Crystal  Space group  System  Method  Ionisation energy [eV]
Na2BiSbO6  Pnn2  (010) surface  r²SCAN  6.4